First-principles data

Y-doped monoclinic ZrO2 (P21/c) with Y on 6.25% of cation sites and charge-compensating vacancies on 1.56% of O sites, Zr30Y2O63 SQS supercell, one configuration, matched to the polar phase's (001) plane at 0% biaxial strain, own lowest-energy orientation by PBEsol (remark: not checked against measurements) -> ΔE relative to the polar Pca2_1 film -35.6 meV per formula unit